DFT results

Sr2MnGe2O7 (P-421m), (101) surface, ending in O (out of GeO2) over Sr, O, GeO (out of GeO2) and O, from the bulk band edges by hybrid DFT (HSE06) => CBM depth below vacuum 2.07 eV
LuCu2O4 (I41/a), (101) surface, ending in O over O and 3 Cu, from the bulk band edges by hybrid DFT (HSE06) => CBM depth below vacuum 6.56 eV
tetragonal FeGa3 (iron trigallide) (P4_2/mnm), (111) surface plane, Ga termination above 2 Ga, from the bulk band edges by hybrid DFT (HSE06) => CBM depth below vacuum 3.73 eV
monoclinic Cu2Ga2Te3Se (C2), (11-1) surface plane, CuGaTeSe termination above CuTe, from the bulk band edges by r2SCAN+rVV10 => CBM depth below vacuum 4.12 eV
monoclinic K3H5P4O14 (C2/c), (100) surface plane, half a plane of H termination above O, from the bulk band edges by hybrid DFT (HSE06) => CBM depth below vacuum 1.37 eV
MgHgZn2S4 (I-42m), (110) surface, ending in Zn2S2 over MgHgS2, from the bulk band edges by DFT (r2SCAN) => CBM depth below vacuum 4.38 eV
orthorhombic antimony selenide, (101) surface plane, Se termination above Se, from the bulk band edges by r2SCAN+rVV10 => CBM depth below vacuum 4.65 eV; vs experimental value: Sb2Se3 (Pnma): electron affinity 4.15 eV
α-TeO2 (P41212), (101) surface, ending in Te over O, from the bulk band edges by DFT (r2SCAN) => CBM depth below vacuum 3.07 eV